formula, theory, remark, thermodynamic threshold energy at 0 K [eV]
the gas-phase ion-pair formation e⁻ + RuI2(CO) → RuI2⁻ + CO⁺ + e⁻, PBE0-D3(BJ)//ωB97X-D3(BJ), not checked against measurements, 12.90
gas-phase dissociative ionization e⁻ + BCl(OtBu) → BCl + OtBu⁺ (rearranged) + 2 e⁻, r2SCAN-D4//ωB97X-D3(BJ), not checked against measurements, 10.37
OH⁺ + Si + 2e⁻ fragmentation channel of gas-phase Si(OH) under electron ionization, r2SCAN-D4//ωB97X-D3(BJ), not checked against measurements, 17.97
the gas-phase dissociative ionization e⁻ + TaCl3(OEt) → TaCl3⁺ + OEt + 2 e⁻, B2GP-PLYP-D3(BJ)//ωB97X-D3(BJ), not checked against measurements; a structure keeps a stray imaginary mode, 12.17
the gas-phase dissociative ionization e⁻ + Mn(MeCp)(CO) → Mn(CO)⁺ + MeCp + 2 e⁻, r2SCAN-D4//ωB97X-D3(BJ), not checked against measurements, 10.24
"dissociative electron ionisation of an isolated AlF2Cl molecule giving neutral AlFCl, F⁺ and 2 outgoing electrons", ωB97M-V//ωB97X-D3(BJ), not checked against measurements, 24.06
production of OH⁻ plus RhF2 by dissociative attachment of a free electron to vapor-phase RhF2(OH), ωB97M-V//ωB97X-D3(BJ), not checked against measurements, 0.11
the gas-phase dissociative ionization e⁻ + RuI2(CO)2 → RuI(CO)2⁺ + I + 2 e⁻, r2SCAN-D4//ωB97X-D3(BJ), not checked against measurements, 10.63